Simulation summary

Task: estimate the HSE06 hybrid DFT result for SnSi4Ge2C3 (Cm).
Answer: near-Fermi-level density of states (DOS, window half-width ≈ 0.4 eV) 0.043 states/eV per atom and mixing energy relative to SnSi4Ge5 and SnSi4C5 in the Imm2 structure 321.6 meV/atom

Task: estimate the rVV10 result for 4Hb-tantalum disulfide (-1% isotropic strain within the (0001) plane).
Answer: near-Fermi-level density of states (DOS, window half-width ≈ 0.4 eV) 0.533 states/eV per atom, total energy per atom referenced to zero strain 2.800 meV/atom and ⟨σ∥⟩ (tension positive) -2.311 GPa

Task: estimate the SCAN+rVV10 result for PdPt3Al8 (Pm-3m) (remark: doubtful).
Answer: near-Fermi-level density of states (DOS, window half-width ≈ 0.4 eV) 0.318 states/eV per atom

Q: What does DFT (PBEsol) give for HfCo2Au (P4/mmm)?
A: The near-Fermi-level density of states (DOS, window half-width ≈ 0.4 eV) is 0.694 states/eV per atom, the spin polarisation of the electronic states near the Fermi level is -57.51 % and the largest atomic spin magnetic moment is 0.534 μB.

Task: estimate the DFT-LDA result for ordered MoSe1.75S0.25 (Cm) (lattice parameters set to Zr4Se7S values).
Answer: near-Fermi-level density of states (DOS, window half-width ≈ 0.4 eV) 0.908 states/eV per atom, spin polarisation of the electronic states near the Fermi level 1.59 % and largest atomic spin magnetic moment 0.154 μB

Task: estimate the TASK result for Ta2Au3 (Fmmm).
Answer: near-Fermi-level density of states (DOS, window half-width ≈ 0.4 eV) 0.552 states/eV per atom

Task: estimate the rVV10 result for MgPt3Se8 (R-3m).
Answer: near-Fermi-level density of states (DOS, window half-width ≈ 0.4 eV) 0.496 states/eV per atom, c11 98.45 GPa, c12 43.33 GPa, c13 24.07 GPa, c33 69.95 GPa and c44 -4.50 GPa

Q: What does DFT (PBEsol) give for CaCrOSe (Pmn2_1) (lattice parameters set to CaCrOS values)?
A: The near-Fermi-level density of states (DOS, window half-width ≈ 0.4 eV) is 0.549 states/eV per atom, the frequency of the highest optical mode at Γ in the computed cell is 611.3 1/cm and the largest atomic spin magnetic moment is 2.373 μB.